fluorite TiO2; PBE (remark: doubtful: it includes the strain energy of another functional's geometry); energy of formation -2.72 eV/atom; vs experiment: TiO2 (phase not stated): formation enthalpy = -944.7 kJ/mol (298 K)
SrGeCO (P3m1); LDA; energy of formation -0.89 eV/atom
AlGaNP (P3m1); PBEsol; energy of formation -0.54 eV/atom
VTiHf2O8 (C2/m); PBE (remark: doubtful: it includes the strain energy of another functional's geometry); energy of formation -3.02 eV/atom
W2Mo5N7 (P-6m2); LDA (remark: doubtful: it includes the strain energy of another functional's geometry); energy of formation -0.68 eV/atom
Si3C2Ge (Cm); PBE (remark: doubtful: it includes the strain energy of another functional's geometry); energy of formation 0.50 eV/atom
MoNi2Cu (Fm-3m); PET-OMat-S (machine-learned potential); energy of formation 0.09 eV/atom
Zn2Ta (Fd-3m); MACE-MPA-0 (machine-learned potential); energy of formation -0.10 eV/atom
Pt2Pd2GeSi3 (Pm); PET-OMat-S (machine-learned potential); energy of formation -0.56 eV/atom
V4MoBa5O15 (Cmmm); PBE+U; energy of formation -2.81 eV/atom
orthorhombic AlCsH4; LDA (remark: doubtful: it includes the strain energy of another functional's geometry); energy of formation -0.29 eV/atom; vs experiment: AlCsH4 (phase not stated): formation enthalpy = -164.8 kJ/mol (single crystal)
Ru6V7P8 (P6/m); PBE; energy of formation -0.29 eV/atom
In2Sc3N5 (Immm); PBEsol; energy of formation -1.14 eV/atom
InSe (Pnnm), starting from orthorhombic Pnnm; WC (remark: doubtful: it includes the strain energy of another functional's geometry); energy of formation -0.47 eV/atom; vs experiment: InSe (phase not stated): formation enthalpy = -28.2 kcal/mol (298 K, combustion calorimetry)
NiPtPd2Fe4 (C2/m); PBE; energy of formation -0.10 eV/atom
CoRh (P-6m2); PBEsol (remark: doubtful: it includes the strain energy of another functional's geometry); energy of formation 0.08 eV/atom
TiZrCa2O6 (P4/mmm); MS2 (remark: doubtful: it includes the strain energy of another functional's geometry); energy of formation -3.27 eV/atom
SrCd2As2 (P-3m1); AM05; energy of formation -0.60 eV/atom
Cd2PbS3 (Cmmm); PBEsol; energy of formation -0.29 eV/atom
PtOS (P3m1); vdW-DF; energy of formation -0.49 eV/atom
In3PAs2 (P3m1); WC; energy of formation -0.20 eV/atom
Sr6SiGeO2 (Imm2); PBEsol; energy of formation -1.44 eV/atom
NbTiSr2O6 (P4/mmm); PBEsol (remark: doubtful: it includes the strain energy of another functional's geometry); energy of formation -3.26 eV/atom
CrMnAgF6 (P321); PBE+U; energy of formation -2.58 eV/atom